DFT results

* Nb4Se3S (space group P-6m2), at 15 GPa: revTPSS (remark: doubtful: the average over energy may be far from the value at the Fermi level itself, and can even change the other way) density of electronic states g(E) within roughly 0.2 eV on either side of the Fermi level 0.496 states/eV per atom